Computed values

crystal, case, method, remark, "infrared intensity (per cell, field normal to the surface) [km/mol]"
α-quartz SiO2(10-10) surface with 7.6 vicinal silanols/nm², "band of the symmetric Si-C stretch of CH3 bonded to Si (mixed with the symmetric Si-O stretch of O bonded to two Si; one mode per cell) at the reacting site after the step O-H* + SiMe3(NMe2) → O-SiMe3* + HNMe2, 1.3 nm² cell", HSE06-D3(BJ), "not checked against measurements; the product may have lower forms; less sure, as it couples to atoms that were held", 4.4